Calculated properties

With transition-state theory on optB88-vdW//r2SCAN+rVV10, we obtain for the reaction [CH3S]* + Ru(tmm)(CO)3 → [CH3S]Ru(tmm)(CO)2* + CO (Ru(tmm)(CO)3 = tricarbonyl(trimethylenemethane)ruthenium) at a full inhibitor layer of methanethiol (bound by MeSH → CH3S* + ½ H2; 6.3 per nm²) on bare (0001) face of ruthenium (1.57 nm² cell, gas at 10 Pa) (remark: not checked against measurements; an unconfirmed saddle; with estimated vibrations) a Arrhenius activation energy of the reaction from the adsorbed state (250 °C) of 1.77 eV, a log10 of the rate constant of the reaction from the adsorbed state in s⁻¹ (250 °C) of -4.6, a log10 of the reverse rate constant in s⁻¹ (250 °C) of 11.4 and a log10 of the reaction probability per collision (250 °C) of -19.4.
Calculations on O vacancy near the amorphous Al2O3/amorphous InGaZn4O7 interface (1.4 Å into the amorphous InGaZn4O7 from interface 2, total charge +1, reaction: H in the O vacancy → the vacancy + H on a nearby anion) with DFT-r2SCAN (remark: one path at one site in one model; not checked against measurements) yield a forward barrier of 1.69 eV.
With PBEsol on r2SCAN+rVV10 geometries, we obtain for the Ruddlesden-Popper form of Sr3Ti2O7 ((001) film at -0.5% biaxial strain, space group I4/mmm, the ideal Ruddlesden-Popper cell's axes a ≤ b) (remark: this method missed its lab check) an optical permittivity along a of 5.56, an optical permittivity along b of 5.56 and an optical permittivity along c of 5.24.
Calculations on a Ga atom (neighbours O at 1.84, 1.89, 2.03 and 2.09 Å; H at 1.62 Å; nearest metal Zn at 2.80 Å; 1.62 Å from the defect) at interstitial H (charge -1; as H on metal; nearest metals Ga at 1.6 Å, Zn at 2.0 Å, Ga at 2.6 Å, Zn at 3.1 Å and In at 3.2 Å) in low-density a-InGaZnO4 (ρ = 5.53 g/cm³) with DFT-r2SCAN (remark: such values missed their lab check; a learned potential made the glass; usually not the lowest form at this charge) yield a quadrupole coupling C_Q of ⁷¹Ga of 21.9 MHz and a field-gradient asymmetry η of 0.88.